crystal & symmetry & case & theory & remark & ¹⁷O A$_{iso}$ [MHz] & ¹⁷O dipolar hyperfine coupling T (A∥ = a$_{iso}$ + 2T) [MHz] \\
\hline
α-Al$_{2}$O$_{3}$ & R-3c & C on the O site (CO), charge -1, spin 1/2, about C2 symmetry, nucleus: O with 4 Al at 1.86 to 1.94 Å, 2.9 Å from the atom with the most spin, mean of 2 alike & r2SCAN on HSE06 geometries & in a test radical the isotropic part was over 25% off the all-electron value & -11.3 & -2.84 \\